An O atom (bonded to 2 In and 1 Ga; to 3 In and 1 Ga without the defect; 1.74 Å from the defect) at interstitial H (charge -1; as a hydroxyl; nearest metals Zn at 2.4 Å, In at 2.5 Å, In at 2.5 Å, In at 2.6 Å and Ga at 2.9 Å) in InGaZnO4 (amorphous, low density, 5.53 g/cm³) was studied in LAK on r²SCAN geometries (remark: such values missed their lab check; a learned potential made the glass; it may ionize in a larger cell; metals trap two of the electrons, and in HSE06 such forms are almost never as stable as charge +1), where its ¹⁷O NMR quadrupolar coupling parameter C_Q equals 2.35 MHz.